Compound & Symmetry & Method & Remark & Mixing energy relative to Rb2Li2SiO4 and Cs2Li2SiO4 in the P-1 structure [meV atom⁻¹] \\
\hline
CsLi4O8Rb3Si2 & P1 & PBEsol+D3 & doubtful: it includes the strain energy of another functional's geometry & -3.408 \\